First-principles data

A (111) slab of gamma′-Co3Ti (10.2 Å film) was studied in PBEsol, where its average DOS within approximately ±0.2 eV of the Fermi level equals 1.181 states/eV per atom, its spin polarization ratio near the Fermi energy equals -53.65 % and its maximum site-projected spin moment equals 1.298 Bohr magnetons.

Within LDA, intermetallic LiIr in P-6m2 is found to have an average DOS within approximately ±0.2 eV of the Fermi level of 0.606 states/eV per atom.

A sheet of FeS in P4/nmm (1 layer) was studied in PBE+D3(BJ), where its average DOS within approximately ±0.2 eV of the Fermi level equals 0.497 states/eV per atom.

A (010) slab of intermetallic SrGa2Al2 in C2/m (8.8 Å film) was studied in PBEsol (remark: doubtful), where its average DOS within approximately ±0.2 eV of the Fermi level equals 0.440 states/eV per atom.

A (010) slab of titanium tantalum niobium oxide TiTa2NbO8 in Imm2 (6.9 Å film) was studied in PBEsol, where its average DOS within approximately ±0.2 eV of the Fermi level equals 0.547 states/eV per atom and its spin polarization ratio near the Fermi energy equals 13.97 %.

the yttrium telluride YTe3 in Cmcm was studied in vdW-DF-cx, where its average DOS within approximately ±0.2 eV of the Fermi level equals 0.239 states/eV per atom.

A (11-20) slab of tin hafnium germanide SnHfGe2 in R3m (13.0 Å film) was studied in PBEsol (remark: doubtful: the cells may differ in a second way, such as a distortion that only some of them made, so their differences needn't come from the stated change), where its average DOS within approximately ±0.2 eV of the Fermi level equals 0.456 states/eV per atom.

A (110) slab of intermetallic W2Cr5 in C2/m (8.0 Å film) was studied in PBE (remark: doubtful), where its average DOS within approximately ±0.2 eV of the Fermi level equals 1.059 states/eV per atom.

A (001) slab of cobalt nickel silicide CoNiSi2 in P2_1 (8.9 Å film) was studied in r²SCAN, where its average DOS within approximately ±0.2 eV of the Fermi level equals 0.470 states/eV per atom.

Within PBEsol, a (0001) thin film of Li (about 10 Å thick, with Sc for the outermost Li) is found to have an average DOS within approximately ±0.2 eV of the Fermi level of 1.375 states/eV per atom.

hexagonal close-packed Re was studied in PBEsol, where its average DOS within approximately ±0.2 eV of the Fermi level equals 0.785 states/eV per atom.

A (110) slab of tin phosphide SnP in I4mm (5.4 Å film) was studied in PBEsol (remark: doubtful), where its average DOS within approximately ±0.2 eV of the Fermi level equals 0.408 states/eV per atom.

A (111) thin film of intermetallic Fe3Pt (about 9 Å thick, with Mn for the outermost Fe) was studied in PW91, where its average DOS within approximately ±0.2 eV of the Fermi level equals 1.129 states/eV per atom and its maximum site-projected spin moment equals 3.502 Bohr magnetons.

Within PBEsol, the (10-10) surface of ZrN in P63/mmc (8.2 Å film) is found to have an average DOS within approximately ±0.2 eV of the Fermi level of 0.395 states/eV per atom.

Within r2SCAN+D3(BJ)-ATM, the (001) surface of rock-salt HfN in Fm-3m (13.6 Å film) is found to have an average DOS within approximately ±0.2 eV of the Fermi level of 0.272 states/eV per atom.

A sheet of ZrTiSe4 in P2/m (4 layers) was studied in r2SCAN+D3(BJ) (remark: doubtful), where its average DOS within approximately ±0.2 eV of the Fermi level equals 0.115 states/eV per atom.

Within PBEsol, a (10-10) slab of intermetallic CoPd in P6_3/mmc (6.9 Å film) is found to have an average DOS within approximately ±0.2 eV of the Fermi level of 1.180 states/eV per atom, a spin polarization ratio near the Fermi energy of -76.39 % and a maximum site-projected spin moment of 1.956 Bohr magnetons.

The (110) surface of Ag in Fm-3m (4.4 Å film) was studied in PBEsol, where its average DOS within approximately ±0.2 eV of the Fermi level equals 0.316 states/eV per atom.

A (110) slab of titanium iron antimonide TiFeSb in F-43m (4.2 Å film) was studied in PBEsol, where its average DOS within approximately ±0.2 eV of the Fermi level equals 0.852 states/eV per atom, its spin polarization ratio near the Fermi energy equals -53.26 % and its maximum site-projected spin moment equals 0.835 Bohr magnetons.

the zirconium tantalum silicide ZrTa2Si6 in C222 was studied in RPBE, where its average DOS within approximately ±0.2 eV of the Fermi level equals 0.227 states/eV per atom.

The (100) surface of FeCoNi in I4mm (3.7 Å film) was studied in PBEsol, where its average DOS within approximately ±0.2 eV of the Fermi level equals 1.198 states/eV per atom, its spin polarization ratio near the Fermi energy equals -72.46 % and its maximum site-projected spin moment equals 2.728 Bohr magnetons.

Within PBEsol, a (110) slab of intermetallic TaNi2 in I4/mmm (4.5 Å film) is found to have an average DOS within approximately ±0.2 eV of the Fermi level of 0.658 states/eV per atom.

A (111) slab of Co in Fm-3m (10.0 Å film) was studied in PBE (remark: doubtful), where its average DOS within approximately ±0.2 eV of the Fermi level equals 2.559 states/eV per atom.

intermetallic CoFe in Cmmm was studied in PBE+rVV10L, where its average DOS within approximately ±0.2 eV of the Fermi level equals 0.864 states/eV per atom, its average band velocity magnitude at E_F equals 3.684 10⁵ m/s, its spin polarization ratio near the Fermi energy equals -62.24 % and its maximum site-projected spin moment equals 2.553 Bohr magnetons. In experiments on CoFe (Pm-3m), the ordered moment is 2.9 μB (for Fe, ordered alloy, neutron diffraction and magnetometer).

the cobalt nickel arsenide CoNiAs2 in Pnnm was studied in LDA, where its average DOS within approximately ±0.2 eV of the Fermi level equals 0.710 states/eV per atom.

Within PBE+D3(BJ), a (101) slab of copper oxide CuO in P4_2/mmc (10.2 Å film) is found to have an average DOS within approximately ±0.2 eV of the Fermi level of 0.586 states/eV per atom.

Within PBE, the (10-11) surface of AuInSn in R-3m (8.0 Å film) is found to have an average DOS within approximately ±0.2 eV of the Fermi level of 0.336 states/eV per atom.

A (001) slab of manganese phosphide MnP in Pnma (5.8 Å film) was studied in PBEsol, where its average DOS within approximately ±0.2 eV of the Fermi level equals 0.780 states/eV per atom, its spin polarization ratio near the Fermi energy equals -20.39 % and its maximum site-projected spin moment equals 2.045 Bohr magnetons.

Within PBEsol, a (10-10) slab of intermetallic PdNi in R-3m (6.1 Å film) is found to have an average DOS within approximately ±0.2 eV of the Fermi level of 1.621 states/eV per atom, a spin polarization ratio near the Fermi energy of -72.36 % and a maximum site-projected spin moment of 0.860 Bohr magnetons.

Within PBE, Pt2GeSi in Pmc21 is found to have an average DOS within approximately ±0.2 eV of the Fermi level of 0.246 states/eV per atom.

Within PBEsol, a (100) slab of hafnium vanadium oxide HfVO4 in P-42_1m (4.7 Å film) is found to have an average DOS within approximately ±0.2 eV of the Fermi level of 0.474 states/eV per atom and a maximum site-projected spin moment of 0.694 Bohr magnetons.

A (11-20) slab of W2Ta2CN3 in P3m1 (4.4 Å film) was studied in PBEsol, where its average DOS within approximately ±0.2 eV of the Fermi level equals 0.720 states/eV per atom.